Calculations on TaBr5 adsorbed on Al-terminated Al3Ta(110) precovered with 17.2 H per nm² (slab area 1.4 × 10⁻¹⁴ cm² per cell) with rev-vdW-DF2 (remark: the surface itself rearranges; the layer rearranges into a higher form than its reference, and a lower one may exist; it may split as it lands; the search may have missed a lower arrangement of the layer; may include a further rebuilding of the surface) yield a shortest adsorbate-to-substrate Ta–Al bond distance of 3.09 angstrom, a shortest adsorbate-to-substrate Br–Al bond distance of 2.42 angstrom and a largest Ta-Br bond length inside the adsorbate of 2.82 angstrom.